{"compound": "Ga2Ca", "space_group": "P6/mmm", "method": "MGGAC", "density of states within about 0.2 eV of the Fermi energy [states/eV per atom]": 0.371, "average Fermi velocity [10⁵ m/s]": 7.418}